Computed values

Formula, System, Theory, Remark, Isotropic ¹⁷⁷Hf hyperfine coupling a [MHz], Axial ¹⁷⁷Hf hyperfine coupling b (A∥ = a + 2b) [MHz]
m-hafnia, "substitutional nickel impurity at the hafnium site, charge +1, spin 1/2, about C1 symmetry, nucleus: Hf with 7 O at 2.03 to 2.40 Å, 2.4 Å from the atom with the most spin", r²SCAN on HSE06 geometries, "hardly checked against measurements for such a metal; a lower, rearranged state exists; the ground state is unsure; the isotropic part lacks core polarization", -11.3, -0.57
zircon-type hafnium silicate, "oxygen vacancy, charge -3, spin 1/2, about Cs symmetry, nucleus: Hf with 7 O at 2.09 to 2.38 Å and 1 Hf at 3.06 Å, 3.06 Å from the atom with the most spin", r²SCAN on HSE06 geometries, "hardly checked against measurements for such a metal; the state is in doubt; the orbital term is left out, and may be large; the isotropic part lacks core polarization", -29.0, -1.77